Q: What does HSE06 give for the C self-interstitial in wurtzite SiC?
A: The (+2/+1) level relative to the valence band maximum is 0.77 eV, the (+2/+1) level's depth below the conduction band minimum is 2.39 eV, the (+1/0) level relative to the valence band maximum is 1.43 eV, the donor ionization energy (+1/0) is 1.73 eV, the acceptor ionization energy (0/-1) is 2.60 eV and the (0/-1) level's depth below the conduction band minimum is 0.56 eV.

Q: What does HSE06 give for Tm replacing Mg in magnesite (MgCO3) (remark: 4f levels left out)?
A: The (+1/0) level relative to the valence band maximum is 5.86 eV, the donor ionization energy (+1/0) is 1.30 eV, the acceptor ionization energy (0/-1) is 6.00 eV and the (0/-1) level's depth below the conduction band minimum is 1.16 eV.

Q: What does HSE06 give for N on Te's site in HgCdTe2 [Pmn21] (site 2a at 0 0.42 0.87)?
A: The acceptor ionization energy (0/-1) is 0.04 eV and the (0/-1) level's depth below the conduction band minimum is 0.68 eV.

Task: estimate the HSE06 result for antisite Ga on the As sublattice paired with Si replacing As in ZB GaAs.
Answer: (-2/-3) level relative to the valence band maximum 1.15 eV and (-2/-3) level's depth below the conduction band minimum 0.20 eV

Task: estimate the r2SCAN with HSE06 band edges result for Li replacing Sr in SrMgGe [Pnma, #62].
Answer: acceptor ionization energy (0/-1) 0.01 eV and (0/-1) level's depth below the conduction band minimum 0.38 eV

Q: What does HSE06 give for Cl on O's site in Li7NbO6 [R3] (site 9b at 0.05 0.35 0.93) (remark: The perfect crystal gains by a distortion that a defect or a carrier set off in another calculation, so it is probably unstable at 0 K, and these numbers are for the undistorted form)?
A: The (+1/0) level relative to the valence band maximum is 4.26 eV and the donor ionization energy (+1/0) is 1.10 eV.

Task: estimate the r2SCAN+rVV10 with HSE06 band edges result for Cd vacancy in CdBeTe2 [I-42d].
Answer: (-1/-2) level relative to the valence band maximum 0.87 eV and (-1/-2) level's depth below the conduction band minimum 1.86 eV

Q: What does r2SCAN with HSE06 band edges give for S replacing N in BaSiN2 [Cmce, #64] (frac. coords [0, 0.1, 0.42], Wyckoff symbol 8f) (remark: further charges may be stable)?
A: The (+1/-1) level relative to the valence band maximum is 3.35 eV and the (+1/-1) level's depth below the conduction band minimum is 0.78 eV.

Q: What does r2SCAN with HSE06 band edges give for Ca replacing Na in Na3As [P6_3/mmc, #194] (4f position, fractional coordinates 1/3, 2/3, 0.58) (remark: further charges may be stable)?
A: The (+1/0) level relative to the valence band maximum is 0.73 eV and the donor ionization energy (+1/0) is 0.01 eV.

Q: What does r2SCAN with HSE06 band edges give for F replacing O in inverse spinel Zn2SnO4 [Imma, #74] (site multiplicity 8, Wyckoff letter h, frac. coords 0 0.02 0.23)?
A: The (+1/0) level relative to the valence band maximum is 2.79 eV and the donor ionization energy (+1/0) is 0.03 eV.

Q: What does HSE06 give for the O vacancy in ilmenite-type MgTiO3 (remark: further charges may be stable)?
A: The (+2/+1) level relative to the valence band maximum is 3.71 eV, the (+2/+1) level's depth below the conduction band minimum is 1.60 eV, the (+1/0) level relative to the valence band maximum is 4.15 eV and the donor ionization energy (+1/0) is 1.16 eV.

Q: What does r2SCAN with HSE06 band edges give for Cl replacing O in delafossite AgScO2 [R-3m, #166] (remark: further charges may be stable)?
A: The (+1/-1) level relative to the valence band maximum is 3.05 eV and the (+1/-1) level's depth below the conduction band minimum is 0.46 eV.

Q: What does HSE06 give for the Al vacancy in K3AlAs2 [P-1, #2] (lattice site 2i, frac. coords [0.43, 0.28, 0.08]) (remark: further charges may be stable)?
A: The (+1/-1) level relative to the valence band maximum is 0.66 eV and the (+1/-1) level's depth below the conduction band minimum is 0.50 eV.

Task: estimate the HSE06 result for Te vacancy in Ga2Te5 [Cmc21] (site 4a at 0 0.14 0.57) (remark: further charges may be stable).
Answer: (+2/0) level relative to the valence band maximum 0.10 eV, (+2/0) level's depth below the conduction band minimum 1.14 eV, acceptor ionization energy (0/-1) 1.07 eV, (0/-1) level's depth below the conduction band minimum 0.17 eV, (-1/-2) level relative to the valence band maximum 1.24 eV and (-1/-2) level's depth below the conduction band minimum 0.00 eV

Task: estimate the DD-RSH-CAM result for P vacancy in ZnInPS [R3m] (remark: further charges may be stable).
Answer: (+3/+1) level relative to the valence band maximum 0.02 eV, (+3/+1) level's depth below the conduction band minimum 1.94 eV, (+1/0) level relative to the valence band maximum 1.14 eV, donor ionization energy (+1/0) 0.81 eV, acceptor ionization energy (0/-1) 1.54 eV and (0/-1) level's depth below the conduction band minimum 0.42 eV

Q: What does HSE06 give for N vacancy in Mg2NbN3 [C2/c] (site 8f at 0.16 0.43 0.07) (remark: further charges may be stable)?
A: The (+3/+2) level relative to the valence band maximum is 0.40 eV, the (+3/+2) level's depth below the conduction band minimum is 1.90 eV, the (+2/+1) level relative to the valence band maximum is 0.90 eV and the (+2/+1) level's depth below the conduction band minimum is 1.41 eV.

Task: estimate the DD-RSH-CAM result for Li replacing Zn in Ba2ZnSi2O7 [C2/c, #15] (remark: further charges may be stable).
Answer: acceptor ionization energy (0/-1) 2.52 eV and (0/-1) level's depth below the conduction band minimum 5.56 eV

Q: What does HSE06 give for Mg replacing In in InAl4Sb5 [Imm2, #44]?
A: The acceptor ionization energy (0/-1) is 0.03 eV and the (0/-1) level's depth below the conduction band minimum is 1.57 eV.

Q: What does DD-RSH-CAM give for the Si self-interstitial in Ba2SiSe4 [P2_1/m, #11]?
A: The (-1/-2) level relative to the valence band maximum is 3.05 eV and the (-1/-2) level's depth below the conduction band minimum is 0.77 eV.

Task: estimate the DD-RSH-CAM result for Li replacing Ca in α-CaSiO3 [C2/c, #15] (reduced coordinates (0, 0.66, 0.25), position 4e) (remark: further charges may be stable).
Answer: acceptor ionization energy (0/-1) 2.73 eV and (0/-1) level's depth below the conduction band minimum 6.21 eV

Q: What does r2SCAN with HSE06 band edges give for N replacing O in wurtzite ZnO?
A: The (+1/0) level relative to the valence band maximum is 0.81 eV, the donor ionization energy (+1/0) is 1.71 eV, the acceptor ionization energy (0/-1) is 1.57 eV and the (0/-1) level's depth below the conduction band minimum is 0.96 eV.
Measurements on ZnO (P63mc) find a defect level above the valence band of 180 meV (for N, acceptor, photoluminescence).

Task: estimate the r2SCAN result for Fe replacing Ti paired with the O vacancy in antiferrodistortive SrTiO3 (remark: sensitive to the host's soft mode; the perfect host can distort, which the reference lacks).
Answer: (+4/+3) level relative to the valence band maximum -0.02 eV, (+3/+2) level relative to the valence band maximum 0.35 eV, (+2/+1) level relative to the valence band maximum 1.11 eV and (+1/0) level relative to the valence band maximum 2.28 eV

Task: estimate the r2SCAN+rVV10 with HSE06 band edges result for the Ag vacancy in AgAl3As2Te2 [P-4m2, #115].
Answer: acceptor ionization energy (0/-1) 0.09 eV and (0/-1) level's depth below the conduction band minimum 1.44 eV

Task: estimate the r2SCAN+rVV10 with HSE06 band edges result for the K vacancy in K2GeSe3 [P-1, #2] (lattice site 2i, frac. coords [0.1, 0.2, 0.12]) (remark: further charges may be stable).
Answer: acceptor ionization energy (0/-1) 0.88 eV and (0/-1) level's depth below the conduction band minimum 1.78 eV

Task: estimate the HSE06 result for Al replacing Zr paired with Al replacing Zr in baddeleyite (ZrO2) (remark: the host may rearrange around Al_Zr–Al_Zr(+1); a lower state of Al_Zr–Al_Zr(+1) may be missing).
Answer: (+1/0) level relative to the valence band maximum 1.05 eV and donor ionization energy (+1/0) 4.16 eV

Task: estimate the r2SCAN with HSE06 band edges result for antisite Bi on the Ca sublattice in Ca2BiO2(AsO4) [Cmc2_1, #36] (remark: further charges may be stable).
Answer: (+1/-1) level relative to the valence band maximum 3.14 eV and (+1/-1) level's depth below the conduction band minimum 1.39 eV

Q: What does r2SCAN with HSE06 band edges give for N replacing O in K4Er3ScO8 [R-3m, #166] (site multiplicity 18, Wyckoff letter h, frac. coords 0.16 0.84 0.56) (remark: 4f levels left out)?
A: The (+3/+1) level relative to the valence band maximum is 0.99 eV, the (+3/+1) level's depth below the conduction band minimum is 4.51 eV, the (+1/0) level relative to the valence band maximum is 1.41 eV, the donor ionization energy (+1/0) is 4.08 eV, the acceptor ionization energy (0/-1) is 2.36 eV and the (0/-1) level's depth below the conduction band minimum is 3.14 eV.

Task: estimate the DD-RSH-CAM result for In replacing Sn in SnTa2O6 [C2/c, #15].
Answer: (+1/0) level relative to the valence band maximum 1.21 eV, donor ionization energy (+1/0) 2.28 eV, acceptor ionization energy (0/-1) 1.63 eV and (0/-1) level's depth below the conduction band minimum 1.86 eV

Q: What does HSE06 give for Li replacing Be in chalcopyrite BeGeAs2?
A: The acceptor ionization energy (0/-1) is 0.04 eV and the (0/-1) level's depth below the conduction band minimum is 1.26 eV.

Task: estimate the r2SCAN with HSE06 band edges result for Si on B's site in Sr3B2S6 [C2/c].
Answer: (+1/0) level relative to the valence band maximum 1.78 eV, donor ionization energy (+1/0) 1.52 eV, acceptor ionization energy (0/-1) 2.24 eV and (0/-1) level's depth below the conduction band minimum 1.06 eV

Q: What does PBE0 give for Sc replacing Hf in monoclinic HfO2?
A: The acceptor ionization energy (0/-1) is 0.94 eV.

Q: What does HSE06 give for Ti replacing vanadium in alpha-V2O5 [Pmmn, #59]?
A: The (+2/+1) level relative to the valence band maximum is 1.43 eV, the (+2/+1) level's depth below the conduction band minimum is 1.94 eV, the (+1/-1) level relative to the valence band maximum is 1.71 eV and the (+1/-1) level's depth below the conduction band minimum is 1.67 eV.